We ran PBEsol on Nb4Fe3RuSb4 (space group P-43m, cubic) and found that its hole effective mass mh* harmonically averaged over directions is 0.942 m₀, its G_Hill is 81.32 GPa, its VRH-averaged elastic modulus E is 212.6 GPa, its frequency of the highest optical mode at Γ in the computed cell is 310.8 cm^-1, its energy relative to the composition-weighted average of NbFeSb and NbRuSb in their F-43m forms is 12.92 meV/atom and its polycrystalline Poisson's ratio ν (Hill average) is 0.307.